Computed values

Within r2SCAN+rVV10, trigonal GeSb4Te7 (-0.75% axial strain in the [11-20] direction) (remark: without LO-TO splitting) is found to have a highest zone-center phonon of 176 cm-1.
trigonal Hg3MgSe2Te2 [P3m1] (at a pressure of 8 GPa) was studied in r2SCANh+SOC (remark: doubtful: the gap is so narrow that the bands may be crossed or inverted), where its calculated band gap equals 0.1 eV.
Within HISS, orthorhombic IrRuSc2 [Cmmm] is found to have a volume of 16 Å³/atom.
Within PBEsol, monoclinic AlGaS2Se [Cm] (under biaxial strain of -0.5% in the (100) plane) is found to have a static dielectric constant of 9.
Within r2SCAN, cubic Au3Ir [Pm-3m] is found to have a density of 19.60 g/cm³, a mean distance to the nearest neighbour of 2.862 Å, a lattice constant a of 4.048 Å and a mean distance from the Au site to its 12 nearest neighbours of 2.862 Å.
tetragonal HgLiKSe2 [I-4m2] was studied in PBEsol, where its elastic Debye temperature equals 158.2 K.
Cu2O [Cmcm] was studied in HSE06 (remark: doubtful: it includes the strain energy of another functional's geometry), where its formation energy equals -0.4 eV/atom. Experimentally, Cu2O (cubic, Pn-3m) has a formation enthalpy of -166.7 kJ/mol, or -0.5759 eV/atom (298 K).
Within PBEsol, TiMo2 [Cmcm] is found to have a bulk modulus of 217 GPa.
tetragonal Hg3CdTe4 [I-42m] was studied in HISS, where its volume equals 35 Å³/atom.
tetragonal BiBa4Te2Br [I4/mmm] was studied in PBEsol+D3 (remark: without LO-TO splitting), where its highest zone-center phonon equals 114 cm-1.
Within r2SCAN, rhombohedral ZnCd2Mg2Te5 [R3m] is found to have a lowest optical phonon at the zone centre (negative if imaginary) of 21.67 cm⁻¹, a mean lattice thermal conductivity at 300 K of 4.784 W/(m K), a lattice thermal conductivity across the c axis at 300 K of 5.247 W/(m K), a lattice thermal conductivity along the c axis at 300 K of 3.858 W/(m K) and a mean lattice thermal conductivity at 300 K with a single isotope of each element of 4.903 W/(m K).
MoSi2-type AlAu2 (+1% biaxial strain in (001), no Poisson relaxation) was studied in SOGGA, where its lowest optical phonon at the zone centre (negative if imaginary) equals 92.80 cm⁻¹.
Within WC, tetragonal Cu2TaMg [P4/mmm] (fixed MgTaRu2 cell) is found to have a calculated band gap of 0.0 eV.
cubic YLaMg4 [F-43m] (under biaxial strain of -1.5% in the (110) plane) was studied in PBEsol, where its lowest optical phonon at the zone centre (negative if imaginary) equals 68.95 cm⁻¹.
Within AM05, Ta2PdAu3 [P4mm] is found to have a formation energy of -0.2 eV/atom.
Within HSE06, Y2BiO2 [I4/mmm] is found to have a formation energy of -2.9 eV/atom.